Q: What does DFT (r2SCAN) give for CCeKO7P (space group #4)?
A: The electron DOS mass mde is 33 m0, the CB effective density of states at room temperature is 4.8e+21 cm⁻³, the gap to the next-higher conduction band is 0.00 eV, the mh is 11 m0, the density of states effective mass of holes is 13 m0 and the effective valence band density of states (300 K) is 1.1e+21 cm⁻³.

Q: What does DFT (r2SCAN) give for Cl8CuNa6 (space group #139)?
A: The electron DOS mass mde is 6.7 m0, the CB effective density of states at room temperature is 4.3e+20 cm⁻³, the ΔE to next CB (same spin) is 3.96 eV, the mh is 4.6 m0, the density of states effective mass of holes is 4.7 m0 and the effective valence band density of states (300 K) is 2.6e+20 cm⁻³.

Q: What does r2SCAN+rVV10 give for CaSb2Te4 (space group R-3m)?
A: The electron DOS mass mde is 0.25 m0, the CB effective density of states at room temperature is 3e+18 cm⁻³, the gap to the next-higher conduction band is 0.20 eV, the mh is 0.42 m0, the density of states effective mass of holes is 0.38 m0 and the effective valence band density of states (300 K) is 6e+18 cm⁻³.

Task: estimate the r2SCAN+rVV10 result for AgIn5Se8 (space group #5).
Answer: electron DOS mass mde 0.13 m0, CB effective density of states at room temperature 1.2e+18 cm⁻³, gap to the next-higher conduction band 1.09 eV, mh 0.78 m0, density of states effective mass of holes 0.89 m0 and effective valence band density of states (300 K) 2.1e+19 cm⁻³

Task: estimate the r2SCAN+rVV10 result for Br2Na5S4Sb (space group #38).
Answer: electron DOS mass mde 1.2 m0, CB effective density of states at room temperature 3.4e+19 cm⁻³, gap to the next-higher conduction band 1.85 eV, mh 2.0 m0, density of states effective mass of holes 2.8 m0 and effective valence band density of states (300 K) 1.2e+20 cm⁻³

Task: estimate the r2SCAN+U result for cubic double perovskite NiO6Sr2W.
Answer: electron DOS mass mde 6.1 m0, CB effective density of states at room temperature 3.8e+20 cm⁻³, ΔE to next CB (same spin) 0.08 eV, mh 2.3 m0, density of states effective mass of holes 7.1 m0 and effective valence band density of states (300 K) 4.7e+20 cm⁻³

Task: estimate the DFT (r2SCAN) result for Cu2HfS2Se (space group #12).
Answer: electron DOS mass mde 1.0 m0, CB effective density of states at room temperature 2.6e+19 cm⁻³, gap to the next-higher conduction band 0.52 eV, mh 0.73 m0, density of states effective mass of holes 0.99 m0 and effective valence band density of states (300 K) 2.5e+19 cm⁻³

Q: What does DFT (r2SCAN) give for N4Na2NpU (space group #10)?
A: The electron DOS mass mde is 11 m0, the CB effective density of states at room temperature is 9.8e+20 cm⁻³, the ΔE to next CB (same spin) is 0.44 eV, the mh is 2.9 m0, the density of states effective mass of holes is 12 m0 and the effective valence band density of states (300 K) is 1.1e+21 cm⁻³.

Task: estimate the DFT (r2SCAN) result for La2O3 (space group #148).
Answer: electron DOS mass mde 0.66 m0, CB effective density of states at room temperature 1.4e+19 cm⁻³, gap to the next-higher conduction band 0.84 eV, mh 2.3 m0, density of states effective mass of holes 6.1 m0 and effective valence band density of states (300 K) 3.8e+20 cm⁻³

Q: What does r2SCAN+rVV10 give for I3LiPu (space group #11)?
A: The electron DOS mass mde is 11 m0, the CB effective density of states at room temperature is 8.9e+20 cm⁻³, the ΔE to next CB (same spin) is 0.00 eV, the separation between Ec↑ and Ec↓ is 0.90 eV, the mh is 2.3 m0 and the density of states effective mass of holes is 2.2 m0.

Task: estimate the DFT (r2SCAN) result for BaO4PaRb (space group #107).
Answer: electron DOS mass mde 29 m0, CB effective density of states at room temperature 3.9e+21 cm⁻³, gap to the next-higher conduction band 0.22 eV, mh 4.3 m0, density of states effective mass of holes 6.1 m0 and effective valence band density of states (300 K) 3.8e+20 cm⁻³

Task: estimate the r2SCAN+rVV10 result for Br6GeScTl (space group #149).
Answer: electron DOS mass mde 13 m0, CB effective density of states at room temperature 1.1e+21 cm⁻³, gap to the next-higher conduction band 0.00 eV, mh 2.0 m0, density of states effective mass of holes 1.9 m0 and effective valence band density of states (300 K) 6.7e+19 cm⁻³

Task: estimate the DFT (r2SCAN) result for Na2O5Si2 (space group #14).
Answer: electron DOS mass mde 0.50 m0, CB effective density of states at room temperature 8.9e+18 cm⁻³, gap to the next-higher conduction band 1.03 eV, mh 11 m0, density of states effective mass of holes 21 m0 and effective valence band density of states (300 K) 2.3e+21 cm⁻³

Q: What does DFT (r2SCAN) give for Ba2Cu2CmNbO8 (space group #123)?
A: The electron DOS mass mde is 1.9 m0, the CB effective density of states at room temperature is 6.6e+19 cm⁻³, the ΔE to next CB (same spin) is 0.00 eV, the mh is 4.0 m0, the density of states effective mass of holes is 4.5 m0 and the effective valence band density of states (300 K) is 2.4e+20 cm⁻³.

Task: estimate the r2SCAN+rVV10 result for At3Cl3Ti2 (space group #189).
Answer: electron DOS mass mde 12 m0, CB effective density of states at room temperature 1.1e+21 cm⁻³, ΔE to next CB (same spin) 0.00 eV, mh 1.5 m0, density of states effective mass of holes 4.3 m0 and effective valence band density of states (300 K) 2.2e+20 cm⁻³

Task: estimate the DFT (r2SCAN) result for H2O4PTl (space group #2).
Answer: electron DOS mass mde 1.6 m0, CB effective density of states at room temperature 5.2e+19 cm⁻³, gap to the next-higher conduction band 0.04 eV, mh 2.6 m0, density of states effective mass of holes 3.8 m0 and effective valence band density of states (300 K) 1.9e+20 cm⁻³

Q: What does DFT (r2SCAN) give for Na2O7Si3 (space group #14)?
A: The electron DOS mass mde is 0.52 m0, the CB effective density of states at room temperature is 9.3e+18 cm⁻³, the gap to the next-higher conduction band is 1.28 eV, the density of states effective mass of holes is 31 m0, the effective valence band density of states (300 K) is 4.4e+21 cm⁻³ and the energy separation between the two highest valence bands is 0.00 eV.

Task: estimate the r2SCAN+rVV10 result for C8H11Br3Ti (space group #2).
Answer: electron DOS mass mde 17 m0, CB effective density of states at room temperature 1.8e+21 cm⁻³, gap to the next-higher conduction band 0.00 eV, mh 4.8 m0, density of states effective mass of holes 6.6 m0 and effective valence band density of states (300 K) 4.2e+20 cm⁻³

Q: What does DFT (r2SCAN) give for Lu2Hf2O7 (space group C2/m)?
A: The electron DOS mass mde is 0.47 m0, the CB effective density of states at room temperature is 8.1e+18 cm⁻³, the gap to the next-higher conduction band is 1.19 eV, the mh is 2.2 m0, the density of states effective mass of holes is 2.5 m0 and the effective valence band density of states (300 K) is 1e+20 cm⁻³.

Task: estimate the r2SCAN+U+rVV10 result for CrO(OH) (space group R3m).
Answer: electron DOS mass mde 2.2 m0, CB effective density of states at room temperature 8.2e+19 cm⁻³, ΔE to next CB (same spin) 0.44 eV, mh 2.2 m0, density of states effective mass of holes 2.1 m0 and effective valence band density of states (300 K) 7.7e+19 cm⁻³

Q: What does r2SCAN+U give for FeMgO4Rh (space group #91)?
A: The electron DOS mass mde is 3.6 m0, the CB effective density of states at room temperature is 1.7e+20 cm⁻³, the ΔE to next CB (same spin) is 0.06 eV, the mh is 3.6 m0, the density of states effective mass of holes is 3.4 m0 and the effective valence band density of states (300 K) is 1.6e+20 cm⁻³.

Task: estimate the DFT (r2SCAN) result for CuF9K3Mg2 (space group #12).
Answer: electron DOS mass mde 16 m0, CB effective density of states at room temperature 1.6e+21 cm⁻³, ΔE to next CB (same spin) 4.07 eV, mh 13 m0, density of states effective mass of holes 12 m0 and effective valence band density of states (300 K) 1.1e+21 cm⁻³

Q: What does DFT (r2SCAN) give for O9PrTa3 (space group #11)?
A: The electron DOS mass mde is 1.1 m0, the CB effective density of states at room temperature is 2.8e+19 cm⁻³, the gap to the next-higher conduction band is 0.15 eV, the mh is 4.3 m0, the density of states effective mass of holes is 11 m0 and the effective valence band density of states (300 K) is 9.1e+20 cm⁻³.

Q: What does DFT (r2SCAN) give for AgPdF6 (space group Cc)?
A: The electron DOS mass mde is 12 m0, the CB effective density of states at room temperature is 1.1e+21 cm⁻³, the ΔE to next CB (same spin) is 0.00 eV, the separation between Ec↑ and Ec↓ is 1.24 eV, the mh is 14 m0 and the density of states effective mass of holes is 10 m0.